Within r2SCAN ΔSCF on r2SCAN+rVV10 geometries, an F atom (in ClF; bonded to Cl) of reacted ClF3 (split into ClF (on O) and 2 × F (on Hf)) on clean m-HfO2(001) (at a coverage of 0.95/nm²) (remark: not checked against measurements; the surface is metastable, as it has a lower form; other products may be lower; less sure, as electrons probably drifted into a level that the hole pulls down) is found to have a core-level F 1s binding-energy shift (relative to F bonded to Cl in gaseous ClF3, a mean over 3 such atoms) of -3.28 eV and a final-state (screening) part of the F 1s shift (relative to F bonded to Cl in gaseous ClF3, a mean over 3 such atoms) of -2.28 eV.